Ba2LaRuO6 (space group R-3) | SevenNet-0 (machine-learned potential) (remark: not the ground state) | lowest optical phonon at the zone centre (negative if imaginary) 20.57 cm⁻¹
zirconium monogermanide (space group Cmcm) | OFR2 | density of states within about 0.2 eV of the Fermi level 0.353 states/eV per atom | mean Fermi velocity 4.110 10⁵ m/s
BaPO3 (space group Fm-3m) | r²SCAN | volume 12.0 Å³ per atom
HfTiN2 (space group I41/amd) | r²SCAN | formation energy -1.89 eV per atom
Be2Zn3S2Se3 (space group R3m) | optB86b-vdW (remark: doubtful: it includes the strain energy of another functional's geometry) | formation energy -0.80 eV per atom
Ga5AsSb4 (space group Cm) | PET-OMAD-S (machine-learned potential) | volume 27.3 Å³ per atom
Sr2Ir2AlSi (space group P4mm) | HSE12 | volume 23.8 Å³ per atom
Ti5TaAl2C4 (space group P-3m1) | GGA-PBEsol | calculated band gap 0.00 eV
MoCu2Ag (space group P4/mmm) | r²SCAN | density of states within about 0.2 eV of the Fermi level 0.486 states/eV per atom | mean Fermi velocity 5.368 10⁵ m/s | Drude plasma energy (mean over directions) 6.025 eV | Drude plasma energy (in the basal plane) 6.815 eV | Drude plasma energy (along c) 4.004 eV | resistivity times mean free path, ρλ (mean over directions) 9.567 10⁻¹⁶ Ω m²
zirconium dialuminide (space group P6/mmm), -4.5% strain along [1-100], no Poisson relaxation | GGA-PBEsol (remark: without LO-TO splitting) | highest zone-center phonon frequency 463 cm⁻¹
MgZn2S3 (space group P-4m2) | BEEF-vdW | volume 21.4 Å³ per atom
ZrTiAgCu (space group P4mm) | rev-vdW-DF2 | density of states within about 0.4 eV of the Fermi level 0.637 states/eV per atom
BaLa2Au (space group P4mm) | PET-MAD-S 1.6 (machine-learned potential) (remark: without LO-TO splitting) | highest zone-center phonon frequency 99 cm⁻¹
MgCd2Be2Te5 (space group I-4m2) | PET-MAD-S 1.6 (machine-learned potential) | formation energy -0.60 eV per atom
Y3SbTe2 (space group Immm) | HSE (remark: without LO-TO splitting) | highest zone-center phonon frequency 187 cm⁻¹
Sr2SH2 (space group P-3m1) | GGA-PBEsol | bulk modulus 45 GPa
InAl3PSb3 (space group R3m), in the GaAl3PSb3 lattice | GGA-PBEsol | calculated smallest direct gap 0.424 eV
LaBiIn2O6 (space group Imm2) | SCAN (remark: doubtful: it includes the strain energy of another functional's geometry) | formation energy -2.15 eV per atom
Ga3P2Sb (space group P-4m2), in the Al3P2Sb lattice | HSE | lowest optical phonon at the zone centre (negative if imaginary) 48.46 cm⁻¹
In6PAs5 (space group P-4m2) | GGA-PBEsol | volume 27.7 Å³ per atom
BaLaCuSe4 (space group I4mm) | GGA-PBEsol | formation energy -1.38 eV per atom
LiCu2Si (space group Fm-3m) | PET-OMat-S (machine-learned potential) (remark: without LO-TO splitting) | highest zone-center phonon frequency 424 cm⁻¹
Ga7Sb5As2 (space group R3m) | PET-MAD-S 1.6 (machine-learned potential) | elastic constant C44 28.99 GPa | Poisson's ratio (Hill average) 0.246 | Vickers hardness (empirical estimate) 4.910 GPa | longitudinal speed of sound in a polycrystal 4.210 km/s | transverse speed of sound in a polycrystal 2.443 km/s | elastic Debye temperature 268.6 K
Cd2SnSiBi4 (space group I-4) | SevenNet-l3i5 (machine-learned potential) (remark: without LO-TO splitting) | highest zone-center phonon frequency 252 cm⁻¹
NaLiBe2P2 (space group P-3m1) | MACE-MPA-0 (machine-learned potential) | bulk modulus 60 GPa
Ca4AsTe2Cl (space group I4/mmm) | GGA-PBEsol | elastic constant C13 17.38 GPa | elastic constant C33 56.28 GPa | elastic constant C44 17.78 GPa | Poisson's ratio (Hill average) 0.242 | longitudinal speed of sound in a polycrystal 4.283 km/s | transverse speed of sound in a polycrystal 2.497 km/s
CsK2TlCl4 (space group P2/m) | OFR2 | volume 32.7 Å³ per atom
Sc3In3Al2N8 (space group P2/m), under uniaxial strain of -2% in the [010] direction | CAM-B3LYP | calculated band gap 6.07 eV
BaMnAs (space group P4/nmm) | PBEsol+DMFT | largest lasting moment of a d shell in the paramagnet 3.103 μB | largest instantaneous moment of a d shell 3.357 μB
Al3InN4 (space group P-43m) | GGA-PBEsol | bulk modulus 183 GPa
HfTi4S10 (space group C2/m), +1.6% biaxial strain parallel to (001) | r2SCAN+rVV10 | lattice constant a 21.66 Å | lattice constant b 3.519 Å | lattice constant c 8.227 Å | density 3.751 g/cm³ | mean distance to the nearest neighbour 2.426 Å | shortest distance from S to its first shell of neighbours 2.398 Å
TaIrRhZn (space group I-4m2), -0.75% uniaxial strain along [001] | LDA | volume 14.2 Å³ per atom